In2AlN3 in #36, +3% biaxial strain in the (001) plane, other dimensions held
functional: PBE
average nearest-neighbor distance ⟨d_NN⟩: 2.081 Å
shortest Al nearest-neighbour distance: 1.937 Å
distance from aluminum to the furthest atom in its first coordination sphere: 2.027 Å

ZnRuPBi in #160, on the lattice of CdRuPBi
functional: PBE
average nearest-neighbor distance ⟨d_NN⟩: 2.582 Å
average Zn-site bond length (13 nearest neighbors): 3.219 Å

Rb2PbCdBr6 in P4/mmm, on the lattice of Rb2PbCdCl6
functional: PBEsol
average nearest-neighbor distance ⟨d_NN⟩: 2.863 Å
average first-shell bond length around the Br site: 2.689 Å

NbMoSSe3 in #156, +1% biaxial strain in the (0001) plane, other dimensions held
functional: rev-vdW-DF2
average nearest-neighbor distance ⟨d_NN⟩: 2.540 Å
shortest Mo nearest-neighbour distance: 2.449 Å
distance from molybdenum to the furthest atom in its first coordination sphere: 2.565 Å

Zr10Al6O in #162, -3.6% biaxial strain in the (11-20) plane, other dimensions held
functional: PBE
average nearest-neighbor distance ⟨d_NN⟩: 2.564 Å
shortest Al nearest-neighbour distance: 2.787 Å
distance from aluminum to the furthest atom in its first coordination sphere: 3.539 Å

hafnium disulphide (HfS2), 2D sheet, +0.75% uniaxial strain in its plane, at right angles to a shortest lattice vector
functional: PBEsol
average nearest-neighbor distance ⟨d_NN⟩: 2.533 Å
z_max − z_min of the atomic positions: 2.891 Å
shortest Hf nearest-neighbour distance: 2.533 Å
distance from hafnium to the furthest atom in its first coordination sphere: 2.539 Å
in-plane transverse strain: -0.134 %

hafnium mononitride (HfN) in #225, on the lattice of NbN
functional: r²SCAN
average nearest-neighbor distance ⟨d_NN⟩: 2.205 Å
average Hf-site bond length (6 nearest neighbors): 2.205 Å

tetragonal tungsten disilicide in #139, -1.5% biaxial strain in the (100) plane, other dimensions held
functional: PBEsol
average nearest-neighbor distance ⟨d_NN⟩: 2.560 Å
shortest W nearest-neighbour distance: 2.571 Å
distance from tungsten to the furthest atom in its first coordination sphere: 2.585 Å

CoIrCl6, 2D sheet, +0.75% biaxial strain in its plane
functional: PBE
average nearest-neighbor distance ⟨d_NN⟩: 2.290 Å
z_max − z_min of the atomic positions: 2.547 Å
shortest Ir nearest-neighbour distance: 2.358 Å
distance from iridium to the furthest atom in its first coordination sphere: 2.358 Å

Pt3SeS5, 2D sheet, +2.25% biaxial strain in its plane
functional: PBEsol
average nearest-neighbor distance ⟨d_NN⟩: 2.407 Å
z_max − z_min of the atomic positions: 2.479 Å
shortest Se nearest-neighbour distance: 2.496 Å
distance from selenium to the furthest atom in its first coordination sphere: 2.496 Å

MgMn5S3Se3 in #156, on the lattice of MgCd5S3Se3
functional: PBE
average nearest-neighbor distance ⟨d_NN⟩: 2.579 Å
average Mn-site bond length (4 nearest neighbors): 2.618 Å

SiGe2N4 in P21/m, +4.5% shear strain between [001] and [010]
functional: PBEsol
average nearest-neighbor distance ⟨d_NN⟩: 1.783 Å
shortest N nearest-neighbour distance: 1.736 Å
distance from nitrogen to the furthest atom in its first coordination sphere: 1.866 Å

ordered NiGe0.25Si0.75 in #6, +2% uniaxial strain along [010], other dimensions held
functional: PBEsol
average nearest-neighbor distance ⟨d_NN⟩: 2.287 Å
shortest Ge nearest-neighbour distance: 2.333 Å
distance from germanium to the furthest atom in its first coordination sphere: 2.761 Å

HfPtSSe3, 2D sheet
functional: PBE
average nearest-neighbor distance ⟨d_NN⟩: 2.527 Å
z_max − z_min of the atomic positions: 3.491 Å
cell parameter a: 3.708 Å
b-axis lattice constant: 12.22 Å
average Pt-site bond length (6 nearest neighbors): 2.535 Å

Pd3Cd3As2 in Pm, on the lattice of Pd3Cd3Sb2
functional: PBEsol
average nearest-neighbor distance ⟨d_NN⟩: 2.686 Å
average first-shell bond length around the As site: 2.903 Å

VSeTe, 2D sheet
functional: PBE
average nearest-neighbor distance ⟨d_NN⟩: 2.574 Å
z_max − z_min of the atomic positions: 3.532 Å
cell parameter a: 3.471 Å
b-axis lattice constant: 6.001 Å
average V-site bond length (6 nearest neighbors): 2.614 Å

KCuCl2 in P4/mmm, on the lattice of AgCuCl2
functional: PBE
average nearest-neighbor distance ⟨d_NN⟩: 2.699 Å
average K-site bond length (6 nearest neighbors): 2.702 Å

vanadium(III) oxybromide (VOBr), 2D sheet, on the lattice of TiOBr
functional: PBEsol
average nearest-neighbor distance ⟨d_NN⟩: 2.183 Å
z_max − z_min of the atomic positions: 5.195 Å
average V-site bond length (4 nearest neighbors): 2.026 Å

HfMoS5 in I4mm, on the lattice of VMoS5
functional: PBE
average nearest-neighbor distance ⟨d_NN⟩: 2.203 Å
average Hf-site bond length (5 nearest neighbors): 2.312 Å

CuScCr2Se6 in R3, on the lattice of CuAlCr2Se6
functional: PBEsol
average nearest-neighbor distance ⟨d_NN⟩: 2.487 Å
average Sc-site bond length (7 nearest neighbors): 2.668 Å

ordered Cd0.5Zn0.5S in #8, +1.8% shear strain between [100] and [010]
functional: PBEsol
average nearest-neighbor distance ⟨d_NN⟩: 2.374 Å
shortest Zn nearest-neighbour distance: 2.308 Å
distance from zinc to the furthest atom in its first coordination sphere: 2.372 Å

TaNbW2S8 in #65, +3% shear strain between [001] and [100]
functional: LDA
average nearest-neighbor distance ⟨d_NN⟩: 2.361 Å
shortest W nearest-neighbour distance: 2.292 Å
distance from tungsten to the furthest atom in its first coordination sphere: 2.438 Å

NbSe2, sheet, +0.5% biaxial strain in its plane
functional: r²SCAN
average nearest-neighbor distance ⟨d_NN⟩: 2.610 Å
z_max − z_min of the atomic positions: 3.309 Å
shortest Se nearest-neighbour distance: 2.610 Å
distance from selenium to the furthest atom in its first coordination sphere: 2.610 Å

HfCoNiSi2 in #119, +2.25% shear strain between [100] and [001]
functional: PBEsol
average nearest-neighbor distance ⟨d_NN⟩: 2.344 Å
shortest Hf nearest-neighbour distance: 2.828 Å
distance from hafnium to the furthest atom in its first coordination sphere: 3.072 Å